Simulation summary

one added water molecule (whole or as two hydroxyls) in amorphous In-Ga oxide (In:Ga = 3:1)
functional: DD-PBE0
remark: a learned potential made the glass; not checked against measurements, and a related check on crystals missed
standard deviation over sites beside voids of the energy as two hydroxyls less that as the whole molecule: 0.40 eV